Computed values

gas-phase dissociation GeH(OMe)3 → Ge(OMe)3 + H by ωB97M-V//ωB97X-D3(BJ) (remark: not checked against measurements) → BDE(0 K) 3.46 eV
gas-phase dissociation IrCp(CO)(py) → IrCp(py) + CO, py: pyridine by r2SCAN-D4//ωB97X-D3(BJ) (remark: not checked against measurements) → BDE(0 K) 1.63 eV
Zn_Cu defect 2.1 Å below the Cu(111) surface by rev-vdW-DF2 → height h of Zn above the top atoms of the bare surface -2.04 Å, displacement Δr of Zn from its nominal lattice site 0.02 Å, nearest-neighbor Zn–Cu distance 2.56 Å, Bader net atomic charge Q(Zn) 0.24 e, max. host atom displacement 0.05 Å
[Pt(C₂H₃N₃)(H₂O)₃]2+ cation in aqueous media, square planar, singlet, ligand bound by 1 ring N, protonated at ring N; ligand, in any protonation state: 1,2,4-triazole by B3LYP-D4/C-PCM with 12 explicit outer waters → mean platinum–ring nitrogen bond length 1.992 Å, mean Pt–O(water) bond distance 2.046 Å, number of H-bonds donated by the solute to the outer waters 6, hydrogen-bond number NHB (donor: outer waters, acceptor: solute) 1
cubic Laves phase TaCr₂, r2SCAN structure by LAK → ρ₀λ product (constant mean free path approximation) 10.6 ×10⁻¹⁶ Ω m²
reactant complex of the gas-phase reaction Si(CH3)3(NHSi(CH3)3) + Si(O)(OSiH3)2 → Si(CH3)3(NHSi(OSiH3)2(OSi(CH3)3)), singlet; second reactant: a molecular model of a silanone, which is an Si=O; surface modeled: silica by ωB97M-V//ωB97X-D3(BJ) (remark: not checked against measurements) → ΔH_298 with respect to the isolated reactants -151.5 kJ mol⁻¹
(111)-oriented TiN with O on every N site of the next growth layer and H attached to one of every three such O atoms, N atom (in C2H8N, which has no bond to the surface; bonded to 2 H and 2 C; donating 2 H bonds to O) of reacted HNMe2 (turned into C2H8N (with H from the slab, with no bond to the surface)), coverage 1.08 per nm² by r2SCAN ΔSCF on r2SCAN+rVV10 geometries (remark: not checked against measurements; an idealized termination; other products may be lower) → initial-state part of the N 1s shift (relative to N bonded to H and 2 C in gaseous HNMe2, after adding the adsorbate-free surface's work function) 3.27 eV
β-silicon triboride by r2SCAN+rVV10//rev-vdW-DF2 (remark: not checked against measurements) → Gibbs free energy of formation at 200 °C (harmonic approximation) -0.044 eV atom⁻¹, Gibbs free energy of formation at 300 °C (harmonic approximation) -0.044 eV atom⁻¹, Gibbs free energy of formation at 400 °C (harmonic approximation) -0.044 eV atom⁻¹
indium phosphide, phosphorus-site boron, charge -2 by r²SCAN → on-site IFC of B (isotropic) 12.0 eV/Å²
HfZrO4 (Pc), Ag migration by the interstitial mechanism, an ordered alloy, path: the lowest for long-range travel along one line, charge +2 by r²SCAN (remark: a rival form or path lies close; the supercell may bias an open shell's anisotropy; not checked against measurements) → Em(ΔV/V0 = -1.5%, hydrostatic strain) 1.743 eV, Em(ΔV/V0 = +1.5%, hydrostatic strain) 1.589 eV, Em at -2% biaxial (001) in-plane strain 1.858 eV, Em at +2% biaxial (001) in-plane strain 1.550 eV, activation energy for migration with uniaxial stress along [100] giving -1% strain 1.736 eV, activation energy for migration with uniaxial stress along [100] giving +1% strain 1.599 eV
GaN (0001) face bearing NH₃ on one in four first-layer Ga atoms and NH₂ on all the others, once F has displaced 8.6 NH₂/nm², reaction NH2(surface) + HF(g) → F(surface) + NH3(g), 1.05 nm² cell by rev-vdW-DF2//r2SCAN+rVV10 (remark: not checked against measurements; the polar slab has an unscreened field) → mean differential reaction energy over the range from zero to this coverage -0.79 eV, ΔEr averaged over the coverage interval starting at 5.7 nm⁻² and ending at this coverage -0.44 eV
α-In₂Se₃ bilayer with outward-facing fourfold-coordinated sides along the AbBcA BaCcB → AbBcA CbAaC sliding path, under a vertical pressure of 1 GPa, sites lettered from the bottom, anions in capitals by r2SCAN+rVV10 (remark: not checked against measurements; a layer's own planes slip at some shifts, so it may keep its form only by symmetry) → in-plane lattice parameter a constrained to the monolayer value 4.028 Å, shift in the vacuum electrostatic potential step, Δ(V_above − V_below) -53.1 mV, switchable P_2D (half the absolute change in vertical dipole per area) 0.235 pC/m, maximum lateral force per unit area during interlayer sliding 520 MPa
B(CH₃)₃ + HCl → BCl(CH₃)₂ + CH₄ (gas-phase protonolysis) by PW6B95-D3(BJ)//ωB97X-D3(BJ) (remark: the same calculation in ωB97M-V missed its lab check on activation energies) → enthalpy of activation at 298 K (singlet pathway, from separated reactants) 71.1 kJ mol⁻¹
zinc-blende GeSi (F-43m), Er on Ge's site, with chemical potentials relative to the elements of 0 eV for Er and 0 eV for Ge by r2SCAN with HSE06 band edges (remark: the guest's 4f shell is frozen; not checked against measurements) → charge-state -1 formation energy (EF at the VB maximum) 2.75 eV, E_form (EF at midgap) 2.20 eV
amorphous InGaZnO_x (In/Ga/Zn molar ratio 4/2/3), O atom (bonded to 4 Zn; 3.80 Å from the defect) at interstitial H (charge +1; as a hydroxyl; nearest metals Zn at 2.4 Å, Zn at 2.5 Å, Zn at 2.6 Å, In at 2.8 Å and In at 3.6 Å) by HSE06 on r2SCAN geometries (remark: such values missed their lab check; a learned potential made the glass; includes a lasting rearrangement of the glass) → C_Q (e²qQ/h) of ¹⁷O 2.09 MHz
dehydrated a-SiO₂ surface carrying free OH groups (1.4 per nm²) alongside strained, exposed Si atoms, C atom (bonded to 3 H and C; one of 2 alike) of intact adsorbed acetylacetone (enol), coverage 0.69 per nm² by PBEsol ΔSCF on r2SCAN+rVV10 geometries (remark: not checked against measurements; one small patch, and a learned potential made the glass; the surface is metastable, as it has a lower form; at best metastable, as a reacted form is lower) → C 1s XPS chemical shift vs. C bonded to 3 H and one C (1.50 Å bond to its heavy neighbor) in gaseous acetylacetone 0.37 eV
gas-phase ion-pair formation e⁻ + AlH(NEt2) → Al(NEt2)⁺ + H⁻ + e⁻ by CCSD(T)//ωB97X-D3(BJ) (remark: not checked against measurements) → thermodynamic threshold energy at 0 K 8.74 eV
gaseous IrF5, name: iridium pentafluoride by PBE0-D3(BJ)//ωB97X-D3(BJ) → change in electronic energy from triplet to quintet 0.19 eV
wurtzite AlN with Sc on 33.3% of the cation sites, (0001) film at +1% biaxial strain, one quasi-random Al32Sc16N48 cell by r2SCAN+rVV10 → mean BEC of Al perpendicular to c 2.64 e, mean transverse (Born) effective charge Z*T of Al for displacement and polarization along c 2.79 e, mean BEC of Sc perpendicular to c 2.99 e, mean transverse (Born) effective charge Z*T of Sc for displacement and polarization along c 3.28 e, mean BEC of N perpendicular to c -2.76 e, mean transverse (Born) effective charge Z*T of N for displacement and polarization along c -2.95 e
SiH₄ adsorbed at the bare (100) face of cubic TaN, distorted, coverage 0.65 per nm², intact by r2SCAN+rVV10 (remark: distant slab atoms move, so it may depend on the cell's size; the thin slab distorts; the surface is metastable, as it has a lower form; at best metastable, as a reacted form is lower in r2SCAN+rVV10) → deformation energy of the surface 0.47 eV, distortion energy of the adsorbate, E_dist,ads 3.11 eV, interaction energy of adsorbate and substrate frozen in their adsorbed geometries -4.81 eV, change in nonlocal dispersion energy on adsorption -0.30 eV, adsorption ΔZPE 0.04 eV, highest harmonic vibrational frequency of the adsorbate 2118 cm^-1
bare TiO₂ anatase (101) surface, Cl atom (bonded to Ti of the surface; one of 2 alike) of the adsorbed product of the step HfCl3* → HfCl2* + Cl* (earlier: HfCl4 dissociates at its bond to Cl), coverage 0.86 per nm² by PBEsol ΔSCF on r2SCAN+rVV10 geometries (remark: its lab check passed, but had no case like this; the product may have lower forms) → EB(Cl 2p3/2) (adsorbate-free surface E_vac = 0, calibrated to one experimental line) 203.15 eV
Si₃H₈* + F* → SiH₃SiH₂SiH₂* + HF* on Si-terminated C54-TiSi₂(111) by rev-vdW-DF2 (remark: this method missed its lab check) → activation energy relative to the separately adsorbed reactants 1.47 eV
gas-phase reaction Si(CH3)3(NHSi(CH3)3) + Si(CH3)(OSiH3)3 → Si(CH3)4 + Si(CH3)3(NHSi(OSiH3)3), second reactant: a molecular model of a methyl; surface modeled: a low-k organosilicate by transition-state theory with Eckart tunneling on ωB97M-V//ωB97X-D3(BJ) (remark: not checked against measurements) → log10 of the reaction efficiency k/k_coll at 100 °C in the high-pressure limit -42.4, log10 of the reaction efficiency k/k_coll at 200 °C in the high-pressure limit -35.5, log10 of the reaction efficiency k/k_coll at 300 °C in the high-pressure limit -30.9, log10 of the reaction efficiency k/k_coll at 400 °C in the high-pressure limit -27.7
AlHCl₂* → AlHCl* + Cl* on Al/Ir-terminated IrAl(110) by rev-vdW-DF2 (remark: this method puts whole depositions too far uphill; a bond is so stretched that an adsorbate may be little more than its pieces) → reaction energy relative to isolated adsorbed species, without coadsorbate interactions 0.27 eV
carbon–krypton neutral-atom pair in isolation, lowest electronic state found, relative to the separate atoms by scalar-relativistic r2SCAN (remark: not checked against measurements) → interatomic potential energy U(r) at r = 0.125 Å 10187.1 eV, interatomic potential energy U(r) at r = 0.15 Å 7341.8 eV, interatomic potential energy U(r) at r = 0.2 Å 4224.9 eV, interatomic potential energy U(r) at r = 0.25 Å 2711.9 eV, interatomic potential energy U(r) at r = 0.3 Å 1859.0 eV, interatomic potential energy U(r) at r = 0.35 Å 1288.4 eV
O₃ adsorbed on a-Si₂N₂O (1.7 NH₂ nm⁻², 3.4 OH nm⁻², 3.4 NH nm⁻²), coverage 0.85 per nm², intact by RPBE-D3//r2SCAN+rVV10 (remark: not checked against measurements; the gap nearly closes, so it's sensitive to the cell and method; one small patch, and a learned potential made the glass; the surface is metastable, as it has a lower form; at best metastable, as a reacted form is lower in r2SCAN+rVV10) → ΔE_ads (negative means binding) -0.42 eV
Si-O scission by HF(aq) in Si(OH)₃-OAl(OH)₂(H₂O) (Al silicate cluster), 3 further explicit waters, etchant at 1 mol/L, associative path by LC-ωPBE-D3(BJ)/SMD//B3LYP-D4 (remark: this method missed its lab check; includes the metal's uptake of water; the metal may hold too few waters; forms with a further bridge, which can be much lower, were left out) → ΔG_TS4 relative to the sum of the isolated reactants (transfer of 2 H, T = 25 °C) 22.9 kJ mol⁻¹, free energy of the adduct INT4 relative to the isolated reactants at 25 °C 9.2 kJ mol⁻¹, free-energy difference at 25 °C (fifth transition state, with Si–O cleavage, minus separated reactants) 17.2 kJ mol⁻¹, relative Gibbs energy of the post-reaction complex (25 °C, separated reactants as zero) -3.9 kJ mol⁻¹
substitutional Si on Al sites at the NiAl(110)/TaN(0001) interface (WC-type TaN, Ta-terminated), one solute atom per 1.51 nm², matched at 13:20 surface cells, rotated by 16.1°, TaN strained by 1.5% and -0.6% by RPBE (remark: not checked against measurements; an idealized interface, with no sites tried inside the TaN) → E_seg at the most stable segregation site, relative to a substitutional site in bulk NiAl (negative if bound) -0.74 eV
CH₃CHCH adsorbed on the Si-terminated (101̄1) surface of hexagonal MoSi₂ by rev-vdW-DF2 → net adsorbate charge (Bader partitioning of the electron density) -0.84 e, work-function difference between the surface with and without the adsorbate, one adsorbate per 1.07 nm² -0.53 eV, highest harmonic wavenumber of the adsorbate 3045 cm^-1
silicon, pair made of an oxygen interstitial and a nitrogen interstitial, charge -1, Cs symmetry by RPBE at r2SCAN's lattice → average O–Si bond length (2 bonds of the defect O, 64-site supercell, single k-point) 1.664 Å, average N–Si bond length (3 bonds of the defect N, 64-site supercell, single k-point) 1.750 Å
gas-phase dissociation Ti(CF3)(OMe)3⁻ → Ti(OMe)3 + CF3⁻ by ωB97M-V//ωB97X-D3(BJ) (remark: not checked against measurements) → dissociation energy at 0 K 1.96 eV
amorphous In-Ga-Zn oxide (In:Ga:Zn = 1:4:1), O atom (bonded to 3 Ga; 3.18 Å from the defect) at interstitial H (charge +1; as a hydroxyl; nearest metals Ga at 2.5 Å, Ga at 2.5 Å, Ga at 2.7 Å, Ga at 2.7 Å and Ga at 2.8 Å) by r²SCAN (remark: such values missed their lab check; a learned potential made the glass) → C_Q (e²qQ/h) of ¹⁷O 5.81 MHz, quadrupolar asymmetry parameter ηQ 0.74